ordered Al0.625Ga0.375Te0.375Se0.375S0.25 (Pm, no. 6) | r2SCAN+D3(BJ) | computed band gap 1.3 eV
ordered PtGe0.5Si0.5, slab cut parallel to the (010) plane, approximately 12 Å thick, indexed in the ordered unit cell, with Pd on the outermost Ge sites | GGA-PBE | density of states within about 0.2 eV of the Fermi level 0.312 states/eV per atom
HfZrO4 (Pc), (010) surface, 15.1 Å film | GGA-PBEsol | surface energy 1.9 J/m2
Ru4Rh2CoNiAl8 (Cmmm, no. 65) | GGA-PBE (remark: doubtful: it includes the strain energy of another functional's geometry) | energy of mixing from Ru2RhNiAl4 and Ru2RhCoAl4 in the Cmmm structure 0.994 meV/atom